{"compound": "Y2MoO3(SeO3)3", "space_group": "P-1", "system": "interstitial Y", "method": "r2SCAN with HSE06 band edges", "E(+1/+3) - E_VBM [eV]": 2.01, "E_CBM - E(+1/+3) [eV]": 2.18, "E(0/+1) - E_VBM [eV]": 3.28, "E_CBM - E(0/+1) [eV]": 0.90}
{"compound": "GdCuGe(10-10) surface", "space_group": "P63/mmc", "system": "terminated by half a layer of Gd, with CuGe beneath", "method": "r²SCAN", "surface formation energy [J/m2]": 1.77}
{"compound": "alpha-quartz SiO2", "space_group": "P3221", "system": "C on Si's site next to Ge on Si's site", "method": "r²SCAN", "E_bind (C_{Si}⁰ + Ge_{Si}⁰ ⇌ (C_{Si}–Ge_{Si})⁰, positive means attraction) [eV]": 0.20}
{"compound": "ZnAlON", "space_group": "Pmc21", "system": "Ni on Zn's site", "method": "HSE06", "E(0/+1) - E_VBM [eV]": 0.45, "E_CBM - E(0/+1) [eV]": 2.99, "E(-1/0) - E_VBM [eV]": 3.09, "E_CBM - E(-1/0) [eV]": 0.35}
{"compound": "BaCa2MgSi2O8(10-10) surface", "space_group": "P-3", "system": "terminated by half a layer of BaMg, with O beneath", "method": "r²SCAN", "surface formation energy [J/m2]": 1.25}
{"compound": "BiInS3", "space_group": "Pnma", "system": "Sn_{Bi}", "method": "DD-RSH-CAM", "E(-1/+1) - E_VBM [eV]": 1.27, "E_CBM - E(-1/+1) [eV]": 1.02}
{"compound": "W2Se3S(0001) surface", "space_group": "P-6m2", "system": "Se-terminated, with W, Se and S beneath, from the bulk band edges", "method": "r2SCAN+rVV10", "ionization potential [eV]": 5.09}
{"compound": "tetragonal scheelite BiVO4", "space_group": "I41/a", "system": "interstitial Bi, in the growth that favours it most", "method": "r2SCAN with HSE06 band edges", "defect formation energy E^f for a mid-gap Fermi level [eV]": 2.06}
{"compound": "chalcopyrite AgInSe2", "space_group": "I-42d", "system": "(110) surface, ending in AgInSe2 over AgInSe2", "method": "r2SCAN+rVV10", "surface formation energy [J/m2]": 0.46}
{"compound": "monoclinic hafnium oxide", "system": "Sc_{Hf}-Cu_{i}", "method": "HSE06", "E(+1/+2) - E_VBM [eV]": 0.88, "E_CBM - E(+1/+2) [eV]": 4.81, "E(0/+1) - E_VBM [eV]": 2.79, "E_CBM - E(0/+1) [eV]": 2.89, "E(-2/0) - E_VBM [eV]": 5.04, "E_CBM - E(-2/0) [eV]": 0.64}
{"compound": "MnCo0.75Ni0.25Si", "space_group": "Pnma", "system": "randomly substituted solid solution", "method": "r²SCAN", "mean abs. μ_spin in Mn spheres [μ_B]": 3.30, "mean abs. μ_spin in Co spheres [μ_B]": 0.80, "mean abs. μ_spin in Ni spheres [μ_B]": 0.20, "mean abs. μ_spin in Si spheres [μ_B]": 0.11}
{"compound": "SrMg2S3", "space_group": "P-3m1", "system": "Al on Mg's site, in the growth that favours it most", "method": "r2SCAN with HSE06 band edges", "remark": "further charges may be stable", "defect formation energy E^f for a mid-gap Fermi level [eV]": 0.25}
{"compound": "Ni3Al7(110) surface", "space_group": "Im-3m", "system": "Al-terminated, with Ni beneath and, on the other side, Ni-terminated, with Al beneath", "method": "r²SCAN", "avg. surface energy γs [J/m2]": 1.63, "mean direction-averaged surface stress (tensile positive) [N/m]": 0.7}
{"compound": "La10S19(101) surface", "space_group": "P42/n", "system": "terminated by half a layer of S, with LaS beneath", "method": "r²SCAN", "theoretical surface band gap [eV]": 0.98}
{"compound": "Ba2GeTe2S2", "space_group": "P21/m", "system": "(10-4) surface, ending in Ba0.5Te0.5 (out of Ba2GeTe2S2) over half a plane of Ba2GeTe2S2, Ba1.5GeTe1.5S2 (out of Ba2GeTe2S2) and Ba2GeTe2S2", "method": "r2SCAN+rVV10", "outward relaxation of surface Te atoms relative to the slab center [Å]": 0.04, "outward relaxation of surface Ba atoms relative to the slab center [Å]": -0.31}
{"compound": "La2CuSbS6(11-1) surface", "space_group": "P21/c", "system": "terminated by half a layer of S, with La beneath", "method": "r²SCAN", "mean tensile surface stress (τ11 + τ22)/2 [N/m]": 0.1}
{"compound": "beta-zirconium nitride bromide", "system": "Se_{Br}", "method": "r2SCAN+rVV10 with HSE06 band edges", "remark": "further charges may be stable", "ZPL energy for electron capture by the 0 charge state [eV]": 1.68, "lattice reorganization energy λ (e⁻ capture, initial q = 0) [eV]": 0.59, "average phonon energy for electron capture in charge state 0 [meV]": 39, "lower bound on the Huang–Rhys factor S for electron capture in charge state 0": 15.0, "classical electron capture barrier ΔEb (initial charge 0) [eV]": 0.50, "peak emission energy Eem for electron capture at charge 0 (if radiative) [eV]": 1.09}
{"compound": "Ag2SnGeS4", "space_group": "Pmn21", "system": "Sn_{Ag}, growth conditions giving the lowest defect formation energy", "method": "r2SCAN with HSE06 band edges", "remark": "further charges may be stable", "formation energy at the VBM for charge state +3 [eV]": 0.10, "formation energy at the VBM for charge state +2 [eV]": -0.05, "formation energy at the VBM for charge state +1 [eV]": -0.07}
{"compound": "Sb4O6I", "space_group": "C2/m", "method": "r2SCAN+rVV10", "energy cost of exfoliation per unit area (ΔE_exf) [meV/Å^2]": 29.7, "energy of exfoliation [meV/atom]": 66, "work function W of the 2D sheet [eV]": 5.49, "overall nucleus-to-nucleus thickness of the 2D sheet [Å]": 6.25, "interlayer d-spacing of the bulk [Å]": 8.25}
{"compound": "aluminum nitride", "system": "B_{Al}-Hf_{Al}", "method": "HSE06", "E(+1/+2) - E_VBM [eV]": 0.18, "E_CBM - E(+1/+2) [eV]": 5.41, "E(0/+1) - E_VBM [eV]": 4.70, "E_CBM - E(0/+1) [eV]": 0.90, "E(-1/0) - E_VBM [eV]": 5.06, "E_CBM - E(-1/0) [eV]": 0.54}
{"compound": "geikielite (magnesium titanate)", "system": "Al_{Mg}", "method": "r2SCAN with HSE06 band edges", "remark": "further charges may be stable", "emission FWHM at 300 K for hole capture in charge state 0 [eV]": 0.64}
{"compound": "NiPSe4", "space_group": "C2/m", "method": "r2SCAN+rVV10", "shortest Ni–Se distance [Å]": 2.39, "shortest P–Se distance [Å]": 2.42}
{"compound": "Zn5SeS4", "space_group": "I-4m2", "system": "interstitial H, in the growth that favours it most", "method": "r2SCAN with HSE06 band edges", "formation energy at the VBM for charge state +1 [eV]": 0.59, "formation energy at the VBM for charge state -1 [eV]": 4.35}
{"compound": "barium orthogermanate", "space_group": "P21/c", "system": "Cl_{O}, Wyckoff 4e, x = 0.3, y = 0.51, z = 0.07", "method": "DD-RSH-CAM", "E(-1/+1) - E_VBM [eV]": 5.54, "E_CBM - E(-1/+1) [eV]": 2.02}
{"compound": "LiNb13O33(001) surface", "space_group": "C2/m", "system": "terminated by half a layer of LiO2, with Nb beneath", "method": "r²SCAN", "theoretical surface band gap [eV]": 1.77}
{"compound": "HfIn(100) surface", "space_group": "P4/mmm", "system": "Hf-terminated, with In beneath", "method": "r²SCAN", "work function φ [eV]": 3.37}
{"compound": "TaZn2(0001) surface", "space_group": "P63/mmc", "system": "Ta-terminated, with Zn beneath", "method": "r²SCAN", "work function φ [eV]": 3.96}
{"compound": "CuMg4O5(60-1) surface", "space_group": "C2/m", "system": "CuMg4O5-terminated, with CuMg4O5 beneath", "method": "r²SCAN", "outward relaxation of surface O atoms relative to the slab center [Å]": 0.05, "outward relaxation of surface Mg atoms relative to the slab center [Å]": -0.01, "outward relaxation of surface Cu atoms relative to the slab center [Å]": 0.09}
{"compound": "BaMgO2", "space_group": "P4/nmm", "system": "K_{Ba}", "method": "r2SCAN with HSE06 band edges", "remark": "further charges may be stable", "number of unpaired electrons (q = 0)": 1, "number of unpaired electrons (q = -1)": 0.00}
{"compound": "sodium tetraiodoaluminate(011) surface", "space_group": "Pnma", "system": "I-terminated, with I and I beneath", "method": "r2SCAN+rVV10", "mean tensile surface stress (τ11 + τ22)/2 [N/m]": 0.0}
{"compound": "AgScSe2(10-10) surface", "space_group": "P-3m1", "system": "Se-terminated, with AgSc beneath, from the bulk band edges", "method": "r²SCAN", "E_vac − E_CBM [eV]": 4.62}
{"compound": "zinc-blende ZnS", "space_group": "F-43m", "system": "Al on Zn's site next to interstitial H", "method": "HSE06", "remark": "shallow levels aren't counted", "highest charge state in which the defect is stable [e]": 2, "lowest stable q [e]": 0}